Calculated properties

r²SCAN run on lead cadmium telluride Pb6CdTe7 (I4/mmm, no. 139) finished: volume = 34.0 Å³ per atom
AM05 run on TiPtSi (F-43m) finished: calculated smallest direct gap = 1.746 eV
PET-OMAD-S (machine-learned potential) run on SrMgAg5 (I-4m2), -1.5% uniaxial strain along [001] finished: volume = 19.7 Å³ per atom
HSEsol run on Rb2HOCl (P2_1/m, no. 11) finished: calculated band gap = 5.20 eV
r2SCAN+D3(BJ) run on platinum sulfide PtS2 (P6_3mc, no. 186) finished: energy of formation = -0.51 eV per atom [experiment: PtS2 (P-3m1): formation enthalpy -108.8 kJ/mol]
PBEsol run on TiSi2C3 (Imm2, no. 44) finished: mean electron mass = 0.37 electron masses
PBEsol run on zirconium nickel phosphide ZrNi2P2 (I4/mmm, no. 139), (100) biaxial strain, ε = -0.5% finished: calculated band gap = 0.00 eV
LDA run on potassium lead antimonide KPbSb (P6_3mc, no. 186) (remark: without LO-TO splitting) finished: top optical phonon = 158 cm⁻¹